Task: estimate the rev-vdW-DF2 result for AlOBr (aluminum oxybromide) (Pmmn, #59).
Answer: K_0 49 GPa